Formula	Symmetry	Case	Method	Remark	Result
ScYN2	R3m, No. 160	v_Sc^0 defect (site 2 of 4), 48-atom cell, from the pure elements	r²SCAN	-	formation enthalpy 10.04 eV
Pt2PdSb2	R-3m, No. 166	Ga_Sb defect, 1 in 14	HSE06	-	near-Fermi-level density of states (DOS, window half-width ≈ 0.4 eV) 0.307 states/eV per atom
InZnAsSe	R3m, No. 160	-	r²SCAN	-	formation energy per atom -0.57 eV/atom
ordered Sn0.4Ge0.6Se0.4Te0.6	R3m, No. 160	(11-20) slab, 4.2 Å film	HSE06	-	surface energy 0.15 J/m^2
Nb2PtSe6	C2/m, No. 12	ultrathin sheet, 1 layer	r²SCAN+D3(BJ)	-	average nearest-neighbor distance ⟨dNN⟩ 2.526 angstrom; thickness d from the bottommost to the topmost atom 3.900 angstrom; length of lattice vector a 3.388 angstrom; cell length b 18.88 angstrom
Sn2Pb3STe4	R3m, No. 160	(11-20) slab, 6.7 Å film	r²SCAN	-	computed band gap Eg 0.60 eV
BaIr2GaSn	P4/nmm	-	r²SCAN+SOC	-	near-Fermi-level density of states (DOS, window half-width ≈ 0.2 eV) 0.440 states/eV per atom
ordered Mg0.4Cd0.6Se0.3S0.1Te0.6	C2, No. 5	-	HSE06	-	mean atomic volume 31.6 A^3/atom
Ni5Pd	P-3m1, No. 164	(10-10) slab, 4.4 Å film	r²SCAN+rVV10	-	magnetic moment 0.79 μB per atom
V2In2O7	C2/m, No. 12	-	HSE06	-	computed largest energy gap near the Fermi level 2.033 eV; computed E_LUMO − E_HOMO 0.959 eV; largest atomic spin magnetic moment 0.875 Bohr magnetons
ordered Hf0.5Ti0.5Se2	Imma, No. 74	(110) slab, 10.3 Å film	r²SCAN	-	electron affinity χ 5.27 eV
In8N5As3	P3m1, No. 156	v_In^0 defect (site 7 of 8), 48-atom cell, from the pure elements	PBEsol+D3(BJ)	doubtful: it includes the strain energy of another functional's geometry	formation enthalpy 3.79 eV